Calculated properties

At the LDA on PBEsol geometries level, randomly distributed substitutional Sb on Al sites in nickel monoaluminide (NiAl) (space group #221) (Al-site fraction 6%, overall site fraction 2.8/100) shows a N(E_F) of 0.38 states/(eV atom).
At the PBEsol on rescaled r²SCAN geometries level, a free-standing 3.1 nm thick (0001) film of Al3Ir (space group P63/mmc) (24 atomic layers, both faces Al-terminated and cut 1.32 Å above the next Al/Ir layer) shows a N(E_F) of 0.265 states/(eV atom).
At the r²SCAN on PBEsol geometries level, randomly distributed substitutional Co on Si sites in dicobalt silicide (Co₂Si) (space group #62) (defect concentration 36% on the Si sublattice, 12.0 per 100 sites overall, FM starting configuration) (remark: any ferromagnetism of this host is weak, and may not be real; this functional tends to overestimate metals' moments) shows a N(E_F) of 0.60 states/(eV atom).
At the r²SCAN on PBEsol geometries level, Ni₄₅Al₃₀C₂₅ as a non-crystalline solid (melt-quench model) (remark: some light atoms bonded to each other; not fully relaxed; a learned potential made the glass) shows a DOS at the Fermi level of 0.33 states/(eV atom).
At the r²SCAN on PBEsol geometries level, site-exchange disorder in AlSc (space group #221) (LRO parameter η = 0.75 (η = 1 perfectly ordered, η = 0 random), spins initialized parallel) (remark: this functional tends to overestimate metals' moments; relaxed without spin) shows a N(E_F) of 0.63 states/(eV atom) and a ΔE per atom with respect to the ideal crystal of 0.095 eV atom⁻¹.
At the PBEsol level, randomly placed Re atoms on Ru sites in Ru (space group P63/mmc) (6.2 per 100 lattice sites) shows a N(E_F) of 0.82 states/(eV atom).
According to RPBE on rescaled r²SCAN geometries, a free-standing 3.03 nm thick (111) film of OsAl (space group Pm-3m) (35 atomic layers, both faces Al-terminated) has a N(E_F) of 0.793 states/(eV atom).
According to PBEsol + non-self-consistent spin-orbit coupling on rescaled r²SCAN geometries, a freestanding 0.79-nm-thick (001)-oriented thin film of ditungsten nitride (W₂N) (space group #141) (12 atomic layers thick, W surface and N subsurface layers on each side, 0.14 Å apart before relaxation) has a N(E_F) of 0.457 states/(eV atom).
According to PBEsol, randomly distributed substitutional Mg on W sites in tungsten (W) (space group #229) (N_defects/N_sites = 12.0/100) has a N(E_F) of 0.51 states/(eV atom).
At the PBEsol level, randomly distributed substitutional Ni on Cu sites in copper dialuminide (CuAl₂) (space group #140) (Cu-site fraction 19%, overall site fraction 6.2/100) shows a N(E_F) of 0.38 states/(eV atom).
According to RPBE on rescaled r²SCAN geometries, an isolated [110] nanowire with a diameter of 1.21 nm, made of Al₃Ru₂ (space group #139) (Al₂₂Ru₁₅ per period, 37 atoms in total) (remark: functionals differ widely on its moments) has a N(E_F) of 0.526 states/(eV atom).
At the PBEsol on rescaled r²SCAN geometries level, an isolated [001] nanowire with a diameter of 0.43 nm, made of titanium disilicide (TiSi₂) (space group #70) (a shortest and c longest, Ti₃Si₆ per period, 9 atoms in total) (remark: partly reconstructed from the ideal cut) shows a N(E_F) of 0.737 states/(eV atom).
According to r²SCAN on PBEsol geometries, randomly distributed substitutional Ru on Al sites in ruthenium aluminide (RuAl) (space group #221) (defect concentration 6% on the Al sublattice, 2.8 per 100 sites overall, FM starting configuration) (remark: this functional tends to overestimate metals' moments) has a N(E_F) of 0.73 states/(eV atom).
According to LDA on PBEsol geometries, site-exchange disorder in yttrium monosilicide (YSi) (space group #63) (S_LRO = 0.75, versus 1 for the ordered crystal and 0 for random site occupancy) (remark: the lattice partly rebuilt itself on relaxing; a cell changed shape, which a film might not allow) has a N(E_F) of 0.64 states/(eV atom) and a ΔE per atom with respect to the ideal crystal of 0.273 eV atom⁻¹.